ordered GeS0.5Te0.5 (Pm, no. 6), Al-on-Ge substitution (2-fold site), ε_biaxial = +0.8%, strain plane (001) in the ordered-cell basis, doping level 1/16 by hybrid DFT (HSE06) (remark: doubtful) -> net spin moment of the cell 0.000 μB, largest spin moment on one atom 0.000 μB